Computed values

[r2SCAN+rVV10] β-Ga2O3 film (C2/m phase, (100) orientation, free-standing, 2 cation layers), indexed on a 12.2 × 3.0 × 5.8 Å cell, bare (remark: not checked against measurements): surface stress along the cell's 3.04 Å edge (positive if tensile) = 3.43 N/m, surface stress perpendicular to the cell's 3.04 Å edge (positive if tensile) = 1.95 N/m, magnitude of the shear surface stress along the cell's 3.04 Å edge = 0.00 N/m
[r2SCAN+rVV10] P4mm BaTiO3(001) slab between two LaO-terminated LaNiO3(001) electrodes held at the same potential, 17 cation planes thick, ending in TiO2, cubic perovskite LaNiO3 strained to fit the film, abrupt single-domain model, planes counted from the interface that the polarization points away from (remark: not checked against measurements): out-of-plane polar cation-anion offset in cation plane 13 = 0.07 Å, out-of-plane polar cation-anion offset in cation plane 14 = 0.05 Å, out-of-plane polar cation-anion offset in cation plane 15 = 0.06 Å, out-of-plane polar cation-anion offset in cation plane 16 = 0.05 Å, out-of-plane polar cation-anion offset in cation plane 17 = 0.00 Å
[r2SCAN] amorphous In-Ga-Zn oxide (In:Ga:Zn = 2:1:2), Zn atom (bonded to 4 O; 3.60 Å from the defect) at interstitial H (charge +1; as a hydroxyl; nearest metals In at 2.5 Å, Zn at 2.7 Å, In at 2.8 Å, Ga at 2.9 Å and In at 3.1 Å) (remark: such values missed their lab check; a learned potential made the glass): quadrupole coupling C_Q of ⁶⁷Zn = 16.5 MHz, field-gradient asymmetry η = 0.47
[r2SCAN+rVV10 on rescaled rev-vdW-DF2 geometries] one Sn atom filling a single Co vacancy 0.1 Å beneath the Co/Si-terminated (100) facet of CoSi, Sn relaxes off the site (remark: the same calculation in rev-vdW-DF2 missed its lab check on pure metals; the slab may have a lower magnetic state; metastable, as the impurity lies lower away from the site): segregation energy (from the like site 4.3 Å deep, negative if this site is favored) = -4.77 eV
[r2SCAN] MoSi2 (C11b), (103)[010] symmetric tilt GB, Cl on Mo site, one solute atom per 0.99 nm² (remark: not checked against measurements): Rice-Wang change in the work of separation per solute atom (negative if embrittling) (solute left where the cleavage finds it) = -5.89 eV, change in the work of separation per area (solute left where the cleavage finds it) = -0.95 J/m², free-surface segregation energy from a substitutional site in bulk MoSi2 (negative if bound) (solute left where the cleavage finds it) = -6.85 eV
[RPBE] Rh2Si (Pnma, No. 62), interstitial chlorine (remark: not checked against measurements; a host atom left its site as it relaxed): formation energy relative to that of Cl's most stable site (extreme Rh-rich limit, where a native defect costs no energy) = 3.65 eV, formation energy relative to that of Cl's most stable site (extreme Si-rich limit, where a native defect costs no energy) = 2.98 eV, formation energy relative to that of Cl's most stable site (chemical potentials midway between their two extremes) = 2.34 eV
[scalar-relativistic r2SCAN] an isolated pair of neutral Br and Ba atoms, lowest electronic state found, head-on collision, by centre-of-mass energy (remark: not checked against measurements): distance of closest approach (at 1000 eV) = 0.690 Å, distance of closest approach (at 3000 eV) = 0.4851 Å
[r2SCAN + transition-state theory with a kT/h prefactor] Si•(O₂Si) dangling bond near the Si(110)/SiO2 boundary, 1.4 Å into the amorphous SiO2 from interface 1, total charge 0, reaction: Si-H → H in one of that atom's back bonds (remark: one path at one site in one model; the bonds that change differ from those named; a lower spin state wasn't relaxed; the same calculation in HSE06 missed its lab check): log10 of the zero-point-corrected forward rate per second (at 125 °C) = -19.5, log10 of the zero-point-corrected forward rate per second (at 400 °C) = -6.0, log10 of the zero-point-corrected reverse rate per second (at 125 °C) = 2.9, log10 of the zero-point-corrected reverse rate per second (at 400 °C) = 7.2
[r2SCAN+rVV10] Al-doped m-Hf0.5Zr0.5O2 (P21/c), 12.5 cat% Al, with 3.12% compensating O vacancies, stress-free, one quasi-random Hf14Zr14Al4O62 cell: monoclinic angle = 98.9 degrees, volume per cation site = 33.74 Å³
[r2SCAN] silica (P3121, No. 152), α-quartz structure, in biaxial tension in (0001), equal strains in the plane, free along its normal (remark: past the first instability in r2SCAN): strain normal to the plane (at 34% biaxial strain) = -38.7 %, strain normal to the plane (at 36% biaxial strain) = -39.4 %, strain normal to the plane (at 38% biaxial strain) = -40.4 %, strain normal to the plane (at 39% biaxial strain) = -40.7 %
[RPBE//rev-vdW-DF2] the reaction Al(C2H5)3* + RuCl2(CO)3* → Al(C2H5)3Cl* + RuCl(CO)3* on Al-terminated RuAl(100) (remark: this method puts whole depositions too far uphill; a pose with a barely broken bond is lower): reaction energy (each species adsorbed separately) = -0.47 eV
[r2SCAN with spin–orbit coupling + Boltzmann transport with a constant relaxation time] CuAuSn (I4/mmm), r2SCAN structure (remark: the same calculation in r2SCAN missed its lab check on Hall coefficients for a constant mean free path): ordinary weak-field Hall coefficient at 295 K (negative if electron-like) (field along a) = -0.976 ×10⁻¹⁰ m³/C, ordinary weak-field Hall coefficient at 295 K (negative if electron-like) (field along c) = -0.517 ×10⁻¹⁰ m³/C, ordinary weak-field Hall coefficient at 295 K (negative if electron-like) (averaged over directions) = -0.823 ×10⁻¹⁰ m³/C
[r2SCAN with spin–orbit coupling] RhBi2 (P21/c, No. 14), r2SCAN structure, axes b < a < c (remark: its Fermi surface is small, so slight doping could change this greatly): product ρλ of resistivity and mean free path (constant mean free path, from the conductivity's mean over directions) = 176 ×10⁻¹⁶ Ω m²
[r2SCAN+rVV10//rev-vdW-DF2] the reaction SiClOCH(CH2N(CH3)2)(CH3)* → SiOCH(CH2N(CH3)2)(CH3)* + Cl* on Ni-terminated δ-Ni2Si(100) (axes b < a < c) (remark: the same calculation in rev-vdW-DF2 missed its lab check; the barrier may be far too high, as the path may not begin at the reactant's lowest pose): activation barrier from the adsorbed reactant = 0.41 eV
[HSE06 + one-dimensional multiphonon theory] m-hafnium oxide, interstitial tantalum, net spin 0 μB at charge +3 and 1 μB at charge +2 (remark: the spin is unsure; a lower electronic state was found; other routes probably dominate; such values missed their lab check badly, and real capture can be far faster): direct multiphonon capture cross-section at 300 K (electron capture at charge +3) = 5e-18 cm², direct multiphonon capture cross-section at 150 K (electron capture at charge +3) = 1.4e-18 cm², direct multiphonon capture cross-section at 450 K (electron capture at charge +3) = 2.3e-17 cm², direct multiphonon capture coefficient at 300 K (electron capture at charge +3) = 4.6e-11 cm³/s, activation energy of the capture cross-section near 300 K (electron capture at charge +3) = 0.08 eV
[LDA] GaN (wurtzite), In content 8.33% of cation sites, (0001) film at 0% biaxial strain, one quasi-random Ga44In4N48 cell (remark: the same calculation in r2SCAN+rVV10 missed its lab check): optical permittivity perpendicular to c = 5.84, optical permittivity along c = 6.02
[PBEsol ΔSCF on r2SCAN+rVV10 geometries] clean W(110), O atom (in C5MoO5; bonded to C; one of 3 alike) of the adsorbed product of the step Mo(CO)6 → Mo(CO)5* + CO*, coverage 0.88 per nm² (remark: not checked against measurements; the product may have lower forms; a charge-transfer final state, so the main line may lie higher): core-level O 1s binding-energy shift (relative to O bonded to C in gaseous hexacarbonylmolybdenum, after adding the adsorbate-free surface's work function) = -2.43 eV
[r2SCAN+rVV10] EtOH adsorbed on amorphous InGaZnO4 with 6.9 OH per nm², coverage 0.86 per nm², intact (remark: one small patch, and a learned potential made the glass; the surface is metastable, as it has a lower form): net Bader charge on the adsorbate = 0.00 e, vacuum level shift on adsorption = -0.31 eV
[RPBE on r2SCAN geometries] nickel disilicide (Fm-3m, No. 225), slip by 1/2[1-10] on (111), between atomic planes 1.58 Å apart, under 2% tensile biaxial strain in the plane (remark: not checked against measurements): unstable stacking fault energy (relaxed only along the normal) = 978 mJ/m²
[ωB97M-V//ωB97X-D3(BJ)] the gas-phase dissociation TeH(NEtMe)⁻ (in loosely held pieces) → TeH + NEtMe⁻ (remark: not checked against measurements): dissociation energy at 0 K = 1.73 eV
[ωB97M-V//ωB97X-D3(BJ)] gas-phase dissociation GaH(OMe)⁻ → Ga(OMe) + H⁻ (remark: not checked against measurements): dissociation energy at 0 K = 1.77 eV
[r2SCAN-D4//ωB97X-D3(BJ)] gaseous Nb(NtBu)(NEt2), name: (tert-butylimido)(diethylamido)niobium (remark: the singlet is spin-contaminated, so the true gap may differ much; a ground state's spin is unsure): electronic energy of the singlet relative to the triplet = 0.14 eV
[transition-state theory with Eckart tunneling on ωB97M-V//ωB97X-D3(BJ)] gas-phase reaction MoO2Br2 + Si(OCH3)(OSiH3)3 → MoO2(CH3O)Br + SiBr(OSiH3)3, second reactant: a molecular model of a methoxy group; surface modeled: silica (remark: not checked against measurements; part of the path wasn't followed, so the barrier may be higher): log10 of the rate constant in cm³ molecule⁻¹ s⁻¹ (100 °C, high-pressure limit) = -27.4, log10 of the rate constant in cm³ molecule⁻¹ s⁻¹ (200 °C, high-pressure limit) = -25.3, log10 of the rate constant in cm³ molecule⁻¹ s⁻¹ (300 °C, high-pressure limit) = -23.9, log10 of the rate constant in cm³ molecule⁻¹ s⁻¹ (400 °C, high-pressure limit) = -22.8
[PBE0-D3(BJ)//ωB97X-D3(BJ)] gas-phase ion-pair dissociation e⁻ + MoOFCl → MoFCl⁺ + O⁻ + e⁻ (remark: not checked against measurements): thermochemical threshold energy at 0 K = 13.89 eV